DFT results

Crystal & Space group & Case & Functional & Remark & Result \\
\hline
interstitial hydrogen just below the silicon-terminated (011) surface of IrSi & - & axes b < a < c, 1.3 H atoms/nm², most stable site 2.15 to 4.3 Å deep & rev-vdW-DF2 & this method missed its lab check on pure metals & dissociative absorption energy of gaseous H2 per H atom (negative for exothermic uptake) 0.60 eV; energy with respect to surface-adsorbed H 1.03 eV \\
a-In2O3 & - & O atom (bonded to 4 In at 2.17 to 2.38 Å), defect-free quenched configuration #3 & r2SCAN with semicore states & such values missed their lab check; a learned potential made the glass & C_Q (e²qQ/h) of ¹⁷O 2.29 MHz \\
a free-standing (001) film of 6 cation layers cut from tetragonal (P42/nmc) Hf0.5Zr0.5O2 & - & indexed on a 3.6 × 3.6 × 5.2 Å cell, Hf and Zr in alternate planes, with 1 × (O added as a peroxide) on each face per 26 Å² cell & one-shot HSE06 on r2SCAN+rVV10 orbitals and geometries & not checked against measurements; the k-mesh can miss a band edge & IP (average of both sides) 8.26 eV; electron affinity averaged over both surfaces 2.79 eV; theoretical E_gap (counting any surface states) 5.47 eV \\
gaseous Hf(SiMe3)Cl3⁻ & - & doublet, anion of: trichloro(trimethylsilyl)hafnium & ωB97X-D3(BJ) & - & R_Hf–Si 2.698 Å; distance from the Hf centre to the nearest ligand Cl atom 2.412 Å; longest Hf(center)–Cl(ligand) distance 2.421 Å; smallest angle between two Hf–Cl bonds at the same Hf atom 105 degrees; maximum Cl–Hf–Cl valence angle 136 degrees; smallest Cl–Hf–Si bond angle 92 degrees \\
gaseous GaCl(OiPr) & - & name: chloro(isopropoxo)gallium & r2SCAN-D4//ωB97X-D3(BJ) & not checked against measurements & vertical IP 8.42 eV; EA (vertical) 1.78 eV; adiabatic electron affinity (AEA) 2.57 eV; anion vertical electron detachment energy (VEDE) 3.17 eV \\
wurtzite Al0.75Sc0.25N with As on 8.33% of the anion sites & - & stress-free, one quasi-random Al36Sc12N44As4 cell & PBEsol & not checked against measurements & lattice constant a 3.305 Å; c-axis lattice constant 5.040 Å \\
amorphous phase of In-Ga-Zn-O with 1:3:2 cation stoichiometry & - & O atom (bonded to 1 In and 2 Ga; 3.25 Å from the defect) at an O vacancy (charge +2; the missing O was bonded to 2 In and 1 Ga; nearest metals Ga at 2.0 Å, Ga at 2.4 Å, In at 2.4 Å, In at 3.0 Å and Ga at 3.0 Å) & HSE06 on r2SCAN geometries & such values missed their lab check; a learned potential made the glass; includes a lasting rearrangement of the glass & C_Q (e²qQ/h) of ¹⁷O 6.03 MHz \\
isolated Ti atom on defective free-standing ML 1T-PtS2 (one V_S, upper S sublayer) & - & - & rev-vdW-DF2 on r2SCAN+rVV10 geometries & not checked against measurements; the top is a crossing of two electronic states; a trap on the path costs more to leave; from below, a trap on the path costs more to leave; assumes that the spin changes freely & energy barrier for penetration through the sheet from above, measured from the landing site 2.20 eV; permeation barrier through the sheet from the lower side, relative to the adsorption site where the atom lands 0.18 eV \\
dissociative attachment process e + LaOBr → Br⁻ + LaO in the gas phase & - & - & CCSD(T)//ωB97X-D3(BJ) & not checked against measurements & minimum energy thermochemically required for the reaction at 0 K 0.93 eV \\
amorphous indium gallium zinc oxide (In:Ga:Zn = 1:3:6 in atomic ratio) with interstitial oxygen & - & site where the 0 charge state forms a peroxide anion, each O coordinated to two Zn, at 1.96 and 1.98 Å for one O and 2.01 and 2.07 Å for the other & DD-PBE0 & a learned potential made the glass; not checked against measurements, and a related check on crystals missed; a single hole may be bound too weakly; one site in one model; includes a lasting rearrangement of the glass & (0/1-) CTL below the CBM 1.26 eV; (0/1-) CTL above the VBM 2.54 eV \\
cubic tungsten & Im-3m, No. 229 & stretched along [210], otherwise unconstrained & RPBE & - & tensile stress (true) at 13.8% extension 27.5 GPa; tensile stress (true) at 15% extension 26.3 GPa \\
hexagonal cobalt & P63/mmc, No. 194 & freestanding 0.64 nm thick membrane with (10-10) surface orientation, made, 6 atomic planes, both surfaces ending in Co 0.71 Å above the adjacent plane as cut & PBEsol & not checked against measurements & per-atom excess energy E_exc vs. bulk (0 K) 0.545 eV/atom; excess energy per unit nominal surface area at 0 K 2.69 J m-2 \\
the 180° domain wall on (21-30) in wurtzite GaN & - & an IDB* with a kink every 2½ cells, whose step moves those kinks, at -2% biaxial strain across the polar axis & HSE06 on r2SCAN+rVV10 geometries & not checked against measurements & wall energy 396.7 mJ/m²; DW migration barrier (whole wall, one step) 244.9 mJ/m² \\
amorphous phase of In-Ga-Zn-O with 3:1:2 cation stoichiometry & - & O atom (bonded to 2 In and 1 Zn; 2.80 Å from the defect) at interstitial H (charge -1; as a hydroxyl; nearest metals In at 2.4 Å, In at 2.5 Å, Ga at 2.6 Å, Zn at 2.7 Å and Zn at 2.8 Å) & HSE06 on r2SCAN geometries & such values missed their lab check; a learned potential made the glass; metals trap two of the electrons, and in HSE06 such forms are almost never as stable as charge +1 & C_Q (e²qQ/h) of ¹⁷O 5.76 MHz \\
gaseous InFBr & - & name: bromofluoroindium & binary-encounter-Bethe (BEB) theory on Hartree-Fock orbitals with an ωB97M-V threshold & not checked against measurements & ionization rate constant K_iz for Maxwellian electrons at T_e = 2 eV 2.4e-16 m³/s; ionization rate constant K_iz for Maxwellian electrons at T_e = 3 eV 1.9e-15 m³/s; ionization rate constant K_iz for Maxwellian electrons at T_e = 5 eV 1.2e-14 m³/s; ionization rate constant K_iz for Maxwellian electrons at T_e = 10 eV 6e-14 m³/s \\
Cu(100), with half a layer of Cl in fourfold hollows (c(2×2)) & - & H2 adsorbed, 1.01 nm² supercell & optB88-vdW//r2SCAN+rVV10 & not checked against measurements & molecular ΔE_ads (negative for binding) -0.07 eV \\
hydroxylated monoclinic HfO2(-111), with 2.3 terminal OH and 2.3 bridging OH per nm² & - & surface Hf atom (bonded to 6 O, and to F of the adsorbate; 1.6 Å below the adsorbate-free surface's top heavy atom; one of 2 alike) beside intact adsorbed WF6, coverage 0.76 per nm² & r2SCAN on r2SCAN+rVV10 geometries & - & ground-state partial charge on Hf from Bader analysis 2.69 e; Bader atomic charge q(Hf) in the core-hole final state, hole charge counted 2.86 e \\
amorphous SiO2 with 1.4 free OH per nm² & - & ligand transfer O* + NbF5 → O-NbF4* + F*, which hands F to a top Si atom (originally bonded to 4 O), 1.45 nm² cell & transition-state theory on HSE06-D3(BJ)//r2SCAN+rVV10 & not checked against measurements; a lower path may exist; one patch of a glass that a learned potential made; the site is in a strained three-membered ring; the surface is metastable, as it has a lower form & common logarithm of the reaction frequency per free site in s⁻¹ at 150 °C, gas supplied at 1 Torr -3.9; common logarithm of the reaction frequency per free site in s⁻¹ at 250 °C, gas supplied at 1 Torr -3.5; common logarithm of the reaction frequency per free site in s⁻¹ at 350 °C, gas supplied at 1 Torr -3.1; log10 of the rate constant (s⁻¹) from the adsorbed state at 150 °C -2.3; log10 of the rate constant (s⁻¹) from the adsorbed state at 250 °C 0.3; log10 of the rate constant (s⁻¹) from the adsorbed state at 350 °C 2.1 \\
bare Ru(0001) & - & surface Ru atom (bonded to 9 Ru, and to N of the adsorbate; 0.1 Å above the adsorbate-free surface's top heavy atom) beside the adsorbed product of the step NH3 → NH2* + H* (NH3 dissociates at a bond to H), coverage 0.99 per nm² & PBEsol ΔSCF on r2SCAN+rVV10 geometries & the product may have lower forms & ruthenium 3d5/2 electron binding energy below the Fermi level after calibration against a single experimental peak 279.88 eV; Ru 3d5/2 CLS relative to the substrate component -0.11 eV \\
amorphous Ta2O5 with 4.7 OH per nm² & - & reaction O-H* + HfCl4 → O-HfCl3* + HCl, 1.27 nm² cell & HSE06-D3(BJ)//r2SCAN+rVV10 & r2SCAN+rVV10 missed its lab check on barriers; a lower path may exist; one patch of a glass that a learned potential made; the slab has a lower form & activation energy from the adsorbed state 0.78 eV; apparent activation energy relative to the separated reactants -1.56 eV \\
chd adsorbed on Si-terminated tetragonal WSi2(112) & - & chd: 1,3-cyclohexadiene & RPBE//rev-vdW-DF2 & the same calculation in rev-vdW-DF2 missed its lab check & binding energy to the surface (negative if bound) -0.99 eV; formation energy (reference species: CH4(g), H2(g)) 6.27 eV \\
diamond cubic silicon & Fd-3m, No. 227 & B–Cr defect pair (B(Si)–Cr(i)), charge 0, spin 5/2, about C3v symmetry, nucleus: Si with 4 Si at 2.34 to 2.36 Å, 4.81 Å from the atom with the most spin, mean of 3 alike & DD-PBE0 on HSE06 geometries & - & ∫(ρ↑ − ρ↓) dV over the atom's Voronoi cell 0.021 electrons \\
the reaction SiH2I2* → SiH2I* + I* on Si-terminated PtSi(011) (axes b < a < c) precovered with 3.8 CH2CHCH2 per nm² & - & 1.58 nm² cell & r2SCAN+rVV10//rev-vdW-DF2 & not checked against measurements & reaction energy with each species adsorbed separately -0.81 eV \\
bare hexagonal La2O3(0001) & - & O atom (in ClMoO2; bonded to Mo, and to La of the surface; one of 2 alike) of the adsorbed product of the step MoO2Cl2 → MoO2Cl* + Cl*, coverage 0.83 per nm² & r2SCAN ΔSCF on r2SCAN+rVV10 geometries & not checked against measurements; the product may have lower forms & initial-state contribution to the O 1s core-level shift relative to O bonded to Mo in gas-phase MoO2Cl2 -2.67 eV \\
pair of neutral I and Ta atoms in vacuum & - & lowest-lying state found, central collision (b = 0), energy in the centre-of-mass frame & scalar-relativistic r2SCAN & not checked against measurements & minimum interatomic separation R_min in a collision at 1000 eV 0.747 Å; minimum interatomic separation R_min in a collision at 3000 eV 0.551 Å \\
gas-phase ion-pair formation e⁻ + Rh(allyl) → Rh⁺ + allyl⁻ + e⁻ & - & - & CCSD(T)//ωB97X-D3(BJ) & not checked against measurements; some of this molecule's thresholds have a large triples correction; an atom's spin-orbit lowering may be too small & minimum energy thermochemically required for the reaction at 0 K 10.23 eV \\
W at the coincidence interface of Mo(110) with Ti-terminated TiN(111) & - & one solute atom per 0.98 nm², matched at 14:13 surface cells, rotated by 0.8°, TiN strained by 0.2% and -2.7% & RPBE & not checked against measurements; an idealized interface, with no sites tried inside the TiN & minimum segregation energy over all sites, relative to a substitutional site in bulk Mo (negative if bound) 0.01 eV \\
polar orthorhombic (Pca21) HfO2 with Ti on 18.8% of the cation sites & - & stress-free, one quasi-random Hf26Ti6O64 cell, single domain, axis 1 the long one and 3 along the polarization as counted from fluorite & HSE06 & not checked against measurements; functionals disagree widely & effective piezoelectric coefficient d33,f of a clamped film along c -8.53 pm/V \\
IrAl & Pm-3m & free-standing 1.06 nm thick (110) film, 5 atomic layers, with 7.9 O atoms/nm² adsorbed in an ordered layer on the top face, 300 K, current along [001] & r2SCAN & not checked against measurements & ballistic conductance divided by width (G_b/W) 10.1 G₀/nm; ballistic electrical conductance divided by cross-section area 0.736 ×10¹⁵ S/m²; ballistic conductance per unit area relative to bulk 2.28; electrical conductivity normalized to the bulk value for the same constant relaxation time 2.37; ballistic conductance ratio G/G_clean (same crystallographic direction) 0.931 \\
loss of one F atom from adsorbed MoF6 to the Mo(110) surface, leaving MoF5* and F*, at a hydrogen precoverage of 10.7 atoms per nm² & - & surface cell area 1.12 nm² & RPBE//rev-vdW-DF2 & the barrier may be too low, as DFT didn't follow the whole path; no saddle was found on the path; it binds differently on the clean surface; the clean surface's value is doubtful; the top lies below the separated reactants or products & ΔE_max of the proposed path (covered − clean surface, gas-phase reference) 0.48 eV \\
Hf0.5Zr0.5O2 (polar orthorhombic Pca2₁) doped with Y on 18.8% of the cation sublattice and charge-balanced by vacancies on 4.69% of O sites & - & zero stress, one Hf13Zr13Y6O61 special quasirandom structure (SQS) & PBEsol & not checked against measurements; the polar phase is strongly distorted; a more distorted form of the stress-free polar phase is lower & mean optical dielectric constant 5.06 \\
shandite-type Ni3Sn2S2 & R-3m & r2SCAN structure & HSE06 + Boltzmann transport with a constant mean free path & the same calculation in r2SCAN missed its lab check & low-field Hall coefficient R_0 for H ∥ a at T = 295 K -1.70 ×10⁻¹⁰ m³/C; ordinary part of the weak-field Hall coefficient at 295 K for H//c (R_H < 0 if electron-like) -2.47 ×10⁻¹⁰ m³/C; ordinary R_H at 295 K (low-field limit, directional average, negative if electron-like) -1.96 ×10⁻¹⁰ m³/C \\